DFT results

LC-ωPBE predicts that a Si dangling bond (backed by two Si and one Ge, a centre of the Pb family) near the interface of SiO2 on Si0.5Ge0.5(001) strained to Si (0.9 Å into the Si0.5Ge0.5 from interface 1, total charge 0, reaction: Si• + HCl → Si-Cl + H) (remark: one path at one site in one model; the released atom ends up bonded, not free; the products have a lower arrangement; not checked against measurements) has an E_FS relative to neutral DB + HCl(g) of 0.27 eV.

r2SCAN+rVV10 predicts that a near-interface Ge dangling bond backed by three Ge, HfO2 on Ge(001) (0.7 Å into the Ge from interface 2, the lower (001) face of Ge against HfO2, total charge 0, reaction: among the atoms of Ge• + HCl, a step that breaks Ge-Ge, Hf-O and O-H and forms Ge-H and Hf-Cl) (remark: one path at one site in one model; the end is hardly a minimum; the products have a lower arrangement; not checked against measurements) has an E_FS relative to neutral DB + HCl(g) of 0.14 eV.